Within LDA, CrRh (space group P4/mmm) is found to have a cell volume per atom of 12.1 Å³ per atom.
Ti₃Nb₂Pd (space group P4/mmm) was studied in BEEF-vdW, where its cell volume per atom equals 17.0 Å³ per atom.
Within GGA-PBEsol, TaV₇W₂Cr₂ (space group I4mm) is found to have a cell volume per atom of 13.5 Å³ per atom.
BaSeI (space group C2/m) was studied in HSE, where its cell volume per atom equals 40.1 Å³ per atom.